Calculated properties

| compound | system | method | remark | result |
|---|---|---|---|---|
| C substituting for Si at the coincidence interface of tetragonal MoSi2(110) with Si-terminated 3C-SiC(111) | interfacial solute density of one atom per 0.71 nm², 4:9 surface cells in coincidence at 0.1°, SiC side strained by -2% and -2.3% | PBEsol | not checked against measurements; an idealized interface, with no sites tried inside the SiC; a lower, rearranged form isn't counted; the solute relaxes over 1 Å off that site | E_seg at the most stable segregation site, relative to a substitutional site in bulk MoSi2 (negative if bound) -1.38 eV |
| a-In–Ga–Zn–O with cation ratio In:Ga:Zn = 5:1:3 | O atom (bonded to 2 In and 1 Zn; to 3 In and 1 Zn without the defect; 2.76 Å from the defect) at an O vacancy (charge +2; the missing O was bonded to 3 In; nearest metals In at 2.3 Å, In at 2.6 Å, In at 2.6 Å, Zn at 2.9 Å and In at 2.9 Å) | r²SCAN | not checked against measurements; a learned potential made the glass; without the cell's charged background, about 0.2 eV higher per unit of positive charge; with the core hole its sign may differ | ΔEB(O 1s, initial state) with respect to the pristine-film O average 0.14 eV; initial-state O 1s core-level binding energy shift relative to the same atom in the defect-free structure 0.37 eV |
| gas-phase reaction Hf(NMe2)4(OH2) → Hf(NMe2)4 + H2O | - | CCSD(T)//PBE0-D3(BJ) | not checked against measurements; a species has a lower, rearranged form | bond dissociation energy at 298 K (as an enthalpy) 30.1 kJ/mol |
| scission of surface-bound Ti(NH3)I3 into surface-bound TiI3 and NH3 on the N/Ti termination of TiN(100) | - | RPBE//rev-vdW-DF2 | the saddle has no imaginary mode on a rigid slab | forward activation barrier from the adsorbed reactant 0.38 eV |
| the aqueous cleavage of the As-O bond of As(OH)2-OAs(OH)2 (a cluster model of the native oxide of a III-V compound of As) by HF | 3 further explicit waters, etchant at 1 mol/L, direct path with no adduct | r²SCAN-D4/SMD//B3LYP-D4 | this method missed its lab check | ΔG of the reactant complex vs. separated reactants (25 °C) 14.5 kJ/mol; Gibbs energy of activation Δ‡G with respect to the separate reactants (As-F forms as As-O breaks, transfer of 4 H, T = 25 °C) 59.7 kJ/mol; ΔG of the product complex vs. separated reactants (25 °C) 6.4 kJ/mol |
| amorphous GaZnO_x (Ga/Zn = 1/2) | Ga atom (neighbours O at 1.92, 1.93, 1.96 and 1.99 Å; H at 1.62 Å; nearest metal Zn at 2.97 Å; 1.62 Å from the defect) at an O vacancy holding two H (charge 0; as two H on metals; the missing O was bonded to 1 Ga and 3 Zn; nearest metals Zn at 1.6 Å, Ga at 1.9 Å, Zn at 1.9 Å, Zn at 3.0 Å and Zn at 3.2 Å) | HSE06 ΔSCF on r²SCAN geometries | not checked against measurements; a learned potential made the glass | Ga 2p core-level binding energy shift relative to the Ga average in the defect-free film -0.23 eV |
| Si–N bond cleavage by F⁻ in the silicon nitride cluster model SiF3-NH2 in aqueous solution | microsolvated by 3 extra waters, 1 mol/L etchant, associative route | PBE0-D3(BJ)/SMD//B3LYP-D4 | this method missed its lab check | ΔG of the reactant complex vs. separated reactants (25 °C) 37.6 kJ/mol; ΔG for forming the first intermediate, an adduct, from the separate reactants at 25 °C -24.4 kJ/mol; ΔG of TS2 vs. separated reactants (Si–O formation, 25 °C) 19.3 kJ/mol; second-intermediate free energy referenced to the free reactants (adduct, 25 °C) 15.8 kJ/mol; Int3 adduct free energy vs. free reactants (25 °C) -64.7 kJ/mol; ΔG(isolated reactants → Si–N cleavage TS4) at 25 °C -25.8 kJ/mol |
| wurtzite AlN with Be on 25% of the cation sites and Si on 25% of the cation sites | stress-free, one quasi-random Al24Be12Si12N48 cell | LDA | - | ε⊥^S (static, E ⊥ c) 9.13; static relative permittivity εr along c at constant strain 10.34 |
| O interstitial in amorphous InGaZnO4 | at a site where it rests at charge 0 as a peroxide ion, with O bonded to Ga at 1.99 Å, Zn at 2.06 Å, In at 2.30 Å, and O bonded to Zn at 1.99 Å, Zn at 2.20 Å, Fermi level at the conduction band minimum, against ½O2 | DD-PBE0 | a learned potential made the glass; not checked against measurements, and a related check on crystals missed; one site in one model | formation energy in charge state 0 1.09 eV; formation energy in charge state -2 -2.36 eV |
| reaction Mo(N(CH3)2)2(NH2)* → Mo(N(CH3)2)2* + NH2* on Mo/N-terminated β-Mo2N(001) | - | r²SCAN+rVV10//rev-vdW-DF2 | the same calculation in rev-vdW-DF2 missed its lab check | forward activation barrier from the adsorbed reactant 0.65 eV |
| amorphous Al2O3 with 7.2 OH per 100 Å² of surface | reaction O-[C3H9Si]* + MoCl5 → O-MoCl4* + [C3H9Si]Cl at a full inhibitor layer of (dimethylamino)trimethylsilane (bound by SiMe3(NMe2) + H* → SiC3H9* + C2H7N; 2.7 per nm²), 1.11 nm² supercell, gas pressure 10 Pa | transition-state theory on rev-vdW-DF2//r²SCAN+rVV10 | not checked against measurements; one patch of a glass that a learned potential made; the slab has a lower form; with estimated vibrations | base-10 logarithm of the unimolecular rate constant from the adsorbed state in s⁻¹ at 400 °C 0.4 |
| substrate-free ZrO2 film 2 cation layers thick, cut parallel to the (100) plane of the antipolar Pbca crystal | clean slab, indexed to a 10.1 × 5.3 × 5.1 Å bulk cell | one-shot HSE06 on r²SCAN+rVV10 orbitals and geometries | not checked against measurements | surface energy per unit area (mean of both faces) 1.59 J/m^2; total energy relative to the bulk m-phase (P21/c) 1380.0 meV per cation; energy of the parent bulk crystal relative to the bulk monoclinic (P21/c) phase 54.5 meV per cation |